Simulation summary

Crystal & Symmetry & System & Theory & Remark & Result \\
\hline
tetragonal Hf3Ge2 & P4/mbm & Pt atom occupying a Ge lattice site, 1 of 12 replaced & OFR2 & - & near-Fermi-level density of states (DOS, window half-width ≈ 0.4 eV) 0.690 states/eV per atom \\
fluorite-type neptunium dihydride & - & Ti atom occupying a Np lattice site, 1 of 8 replaced & LDA & not the ground state & near-Fermi-level density of states (DOS, window half-width ≈ 0.4 eV) 1.478 states/eV per atom; spin polarization near the Fermi level 76.69 %; net spin magnetisation per cell 26.18 Bohr magnetons; maximum local spin moment 2.777 Bohr magnetons \\
1T-ZrTe2 & P-3m1 & Ti substituting for Zr, 11.1% Ti & HSE06+D3(BJ) & - & near-Fermi-level density of states (DOS, window half-width ≈ 0.4 eV) 0.189 states/eV per atom \\
tetragonal Ag4HfMg5 & P4/mmm & neutral Ag monovacancy (12-fold site), 40-atom host supercell & PBEsol & - & near-Fermi-level density of states (DOS, window half-width ≈ 0.4 eV) 0.467 states/eV per atom \\
AlB2-type vanadium diboride & - & Al atom occupying a B lattice site, 1 of 16 replaced & HSE06 & - & near-Fermi-level density of states (DOS, window half-width ≈ 0.4 eV) 0.290 states/eV per atom \\
AlZr3C2 MAX phase & P63/mmc & Mg atom occupying a Zr lattice site (6-fold site), 1 of 24 replaced & HSE06 & - & near-Fermi-level density of states (DOS, window half-width ≈ 0.4 eV) 0.211 states/eV per atom \\
monoclinic Sn3V2Se10 & C2/m & - & r2SCAN+D3(BJ) & - & near-Fermi-level density of states (DOS, window half-width ≈ 0.4 eV) 0.392 states/eV per atom; spin polarization near the Fermi level 60.80 %; maximum local spin moment 1.372 Bohr magnetons \\
tetragonal Fe2CrCSn & P4/mmm & Mn atom occupying a Cr lattice site, 25% Mn-doped & LDA & - & near-Fermi-level density of states (DOS, window half-width ≈ 0.4 eV) 0.991 states/eV per atom; spin polarization near the Fermi level -23.67 %; net spin magnetisation per cell 10.32 Bohr magnetons; maximum local spin moment 1.549 Bohr magnetons \\
monoclinic Al3Sc2Si2 & C2/m & - & BEEF-vdW & - & near-Fermi-level density of states (DOS, window half-width ≈ 0.4 eV) 0.314 states/eV per atom \\
tetragonal PtPdFe4B4 & P4/m & - & revTPSS & - & near-Fermi-level density of states (DOS, window half-width ≈ 0.4 eV) 0.655 states/eV per atom; spin polarization near the Fermi level -31.00 %; maximum local spin moment 2.194 Bohr magnetons \\
trigonal Zn3PtSc3Si2 & P31m & - & r2SCAN+SOC & - & near-Fermi-level density of states (DOS, window half-width ≈ 0.4 eV) 0.364 states/eV per atom \\
tetragonal YCa6Se8 & I4/mmm & - & PBEsol & - & near-Fermi-level density of states (DOS, window half-width ≈ 0.4 eV) 0.378 states/eV per atom \\
Ta2NbWRu2 & Cmmm & neutral Nb-on-Ru antisite, 24-atom cell & PBEsol & - & near-Fermi-level density of states (DOS, window half-width ≈ 0.4 eV) 0.557 states/eV per atom \\
orthorhombic W3Nb13 & Amm2 & - & r2SCAN & - & near-Fermi-level density of states (DOS, window half-width ≈ 0.4 eV) 1.135 states/eV per atom \\
monoclinic Zn3Au2Sc2 & C2/m & - & r2SCAN & - & near-Fermi-level density of states (DOS, window half-width ≈ 0.4 eV) 0.494 states/eV per atom \\
monoclinic Bi2In2Ba2P & C2/m & - & r2SCAN & - & near-Fermi-level density of states (DOS, window half-width ≈ 0.4 eV) 0.292 states/eV per atom \\
tetragonal Ir9RuNb2 & P4/mmm & neutral Ru monovacancy, 48-atom host supercell & r2SCAN+SOC & - & near-Fermi-level density of states (DOS, window half-width ≈ 0.4 eV) 0.664 states/eV per atom \\
monoclinic AuLa4Br5 & C2/m & I atom occupying a Br lattice site (site 2 of 3), 1 of 15 replaced & r2SCAN & - & near-Fermi-level density of states (DOS, window half-width ≈ 0.4 eV) 0.598 states/eV per atom \\
ZrCu2Zn & Fm-3m & neutral Zr vacancy, 32-atom cell & LAK & - & near-Fermi-level density of states (DOS, window half-width ≈ 0.4 eV) 0.462 states/eV per atom \\
rock-salt ZrC & Fm-3m & Cd substituting for Zr, 1 in 16 & HSE06 & - & near-Fermi-level density of states (DOS, window half-width ≈ 0.4 eV) 0.188 states/eV per atom \\
monoclinic AgMg2Ca3 & C2/m & neutral H in an interstitial position, 36-atom host supercell & HSE12 & - & near-Fermi-level density of states (DOS, window half-width ≈ 0.4 eV) 0.564 states/eV per atom \\
trigonal Sn2CuAu & P3m1 & - & SOGGA & - & near-Fermi-level density of states (DOS, window half-width ≈ 0.4 eV) 0.351 states/eV per atom \\
hexagonal ruthenium trioxide (RuO3) & P6322 & P atom occupying an O lattice site, 1 of 18 replaced & HSE06 & - & near-Fermi-level density of states (DOS, window half-width ≈ 0.4 eV) 0.287 states/eV per atom \\
YRh5SnP2 & P4/mmm & neutral Rh-on-Sn antisite, 36-atom cell & r2SCAN & - & near-Fermi-level density of states (DOS, window half-width ≈ 0.4 eV) 0.603 states/eV per atom \\